Task: estimate the DFT (r2SCAN) result for the (11-20) surface of CsEuS2 [R-3m] (8.3 Å film).
Answer: largest spin moment on one atom 6.195 μB

Q: What does r2SCAN+D3(BJ)-ATM give for a neutral vacancy on the S sublattice (site 2 of 5) in TaW3S5Se3 [P1] (cell size N_atoms = 24) (remark: doubtful: the average over energy may be far from the value at the Fermi level itself, and can even change the other way)?
A: The density of states within about 0.4 eV of the Fermi level is 0.140 states/eV per atom.